Computed values

Formula, Symmetry, Functional, Photodiode saturation current density [A/cm²], QE at 405 nm [%]
CdZn5Se3S3, Pmm2, "a photodiode's simulation (drift-diffusion, with HSE06's gap and AMSET on r²SCAN's bands)", 7292.1, 95